Computed values

AlN(0001) with 3/4 ML of F (1 ML = one per top-layer Al atom), surface Al atom (bonded to F and 3 N; 1.7 Å below the adsorbate-free surface's top heavy atom; one of 2 alike) beside intact adsorbed MoO2Cl2, coverage 1.00 per nm² | r2SCAN ΔSCF on r2SCAN+rVV10 geometries (remark: its lab check passed, but had no case like this; the slab has an unscreened polarization field; the slab's own field lowers the top's lines by roughly 0.55 eV against the substrate's; its calibration, in a metal, may not carry over; a bond of the surface opens) | core-level Al 2p3/2 binding energy (from the vacuum level of the adsorbate-free surface, calibrated to one measured line) 79.51 eV